DFT results

## In₇Sn₃ (space group #186), indium-site mercury (6-fold site), 1 in 28
HSE06 results
near-Fermi-level density of states (DOS, window half-width ≈ 0.4 eV): 0.457 states/eV per atom

## CrAg₃S₄ (space group #121), sulfur-site antimony, 1 in 16
r2SCAN results
near-Fermi-level density of states (DOS, window half-width ≈ 0.4 eV): 0.375 states/eV per atom
spin polarisation near the Fermi level: 43.49 %
net spin magnetization integrated over the cell: 5.092 Bohr magnetons
highest spin moment of any atom: 1.881 Bohr magnetons

## Sc₄SiTe₃ (space group #139)
r2SCAN results
near-Fermi-level density of states (DOS, window half-width ≈ 0.4 eV): 0.459 states/eV per atom

## Ru₃RhPt (space group #156)
rMS-RPBEl results
near-Fermi-level density of states (DOS, window half-width ≈ 0.4 eV): 1.057 states/eV per atom

## TaNb₂MoCo₈ (space group #115)
r2SCAN results
near-Fermi-level density of states (DOS, window half-width ≈ 0.4 eV): 1.466 states/eV per atom

## HfWC (space group #157)
LAK results
near-Fermi-level density of states (DOS, window half-width ≈ 0.4 eV): 0.416 states/eV per atom

## BaCa2LaCu (space group P4/mmm), neutral La interstitial, 30-atom cell
HISS results
near-Fermi-level density of states (DOS, window half-width ≈ 0.4 eV): 0.936 states/eV per atom

## Al₂InGa₃As₂Sb₄ (space group #5)
r2SCAN+D3(BJ)-ATM+SOC results
near-Fermi-level density of states (DOS, window half-width ≈ 0.4 eV): 0.355 states/eV per atom

## HfZr3Pd2 (space group P4mm)
r2SCAN results
near-Fermi-level density of states (DOS, window half-width ≈ 0.4 eV): 0.662 states/eV per atom

## Ti₄CO (space group #109)
SOGGA results
near-Fermi-level density of states (DOS, window half-width ≈ 0.4 eV): 0.526 states/eV per atom

## Ca₆InO₈ (space group #225), neutral oxygen vacancy (6-fold site), 30-atom cell
HSE06 results
near-Fermi-level density of states (DOS, window half-width ≈ 0.4 eV): 0.000 states/eV per atom

## CaZnGe (space group P31m), neutral Zn-on-Ge antisite (3-fold site), 27-atom cell
HSE12s results
near-Fermi-level density of states (DOS, window half-width ≈ 0.4 eV): 0.174 states/eV per atom

## W₄CoCuAl₁₀ (space group #47)
HSEsol results
near-Fermi-level density of states (DOS, window half-width ≈ 0.4 eV): 0.118 states/eV per atom
spin polarisation near the Fermi level: -19.33 %
highest spin moment of any atom: 2.012 Bohr magnetons

## Pt8Cu (space group I4/mmm), neutral Pt vacancy (next to 2 Cu and 10 Pt), 27-atom cell
SG4 results
near-Fermi-level density of states (DOS, window half-width ≈ 0.4 eV): 1.329 states/eV per atom

## Na6CdGe2 (space group C2/m), neutral Ge vacancy, 36-atom cell
AM05 results
near-Fermi-level density of states (DOS, window half-width ≈ 0.4 eV): 0.271 states/eV per atom

## LaNiN (space group #131), nitrogen-site oxygen, 1 in 8
r2SCAN results
near-Fermi-level density of states (DOS, window half-width ≈ 0.4 eV): 0.473 states/eV per atom

## CaMg₈ (space group #139), magnesium-site lithium (next to 1 Ca and 11 Mg), 1 in 24
optB86b-vdW results
near-Fermi-level density of states (DOS, window half-width ≈ 0.4 eV): 0.492 states/eV per atom

## 6R-tantalum diselenide, tantalum-site palladium (site 2 of 2), 1 in 8
HISS results
near-Fermi-level density of states (DOS, window half-width ≈ 0.4 eV): 0.228 states/eV per atom

## NbCo₅ (space group #216), neutral boron interstitial, 24-atom cell
HSE12s results
near-Fermi-level density of states (DOS, window half-width ≈ 0.4 eV): 0.289 states/eV per atom
spin polarisation near the Fermi level: 11.13 %
net spin magnetization integrated over the cell: 34.99 Bohr magnetons
highest spin moment of any atom: 2.193 Bohr magnetons

## Ag₈SbAs₂ (space group #12)
r2SCAN results
near-Fermi-level density of states (DOS, window half-width ≈ 0.4 eV): 0.223 states/eV per atom

## Pd3In2S2 (space group R-3m), neutral S vacancy, 28-atom cell
MS-B86bl results
near-Fermi-level density of states (DOS, window half-width ≈ 0.4 eV): 0.438 states/eV per atom

## inverse perovskite Sc₃InN, nitrogen-site oxygen, 1 in 8
optB88-vdW results
near-Fermi-level density of states (DOS, window half-width ≈ 0.4 eV): 0.517 states/eV per atom

## Hf₃Zn₃N (space group #227), nitrogen-site selenium, 1 in 4
HSE06 results
near-Fermi-level density of states (DOS, window half-width ≈ 0.4 eV): 0.462 states/eV per atom

## TaSn₃S₈ (space group #12), sulfur-site chlorine (site 3 of 4), 1 in 24
HSE06+D3(BJ) results
near-Fermi-level density of states (DOS, window half-width ≈ 0.4 eV): 0.139 states/eV per atom